Computed values

1. model SiOCH: methylated a-SiO2, 2.8 Si-CH3 nm⁻², 1.4 OH nm⁻², reaction C-H* + RuO4 → C-(RuO4·H)* at a full inhibitor layer of butylphosphonic acid (bound by BuPO3H2 + OH* → PC4H10O3* + H2O; 0.7 per nm²), 1.45 nm² surface unit cell: r2SCAN+rVV10 (remark: one patch of a glass that a learned potential made; the slab may have a lower form) reacting H···O separation at the transition state 1.17 Å, reacting O···C separation at the transition state 2.31 Å, reacting C···H separation at the transition state 1.41 Å